DFT results

Compound & Symmetry & Method & Theoretical E_g [eV] \\
\hline
BaNiS2 & I212121 & HSE06 & 2.31 \\